Simulation summary

According to DFT-r2SCAN, Ag2MgSnSe4 in No. 121 has a magnetic moment of 0.00 μB/atom.
At the r²SCAN+rVV10 level, K2Ca(SeO3)2 in R-3m shows a magnetic moment of 0.00 μB/atom.
At the DFT-r2SCAN level, VNi4Ge in No. 12 (remark: the magnetic order is undecided) shows a magnetic moment of 0.00 μB/atom.
At the r²SCAN+U level, Mg7MnMo16O32 in No. 121 shows a magnetic moment of 0.09 μB/atom.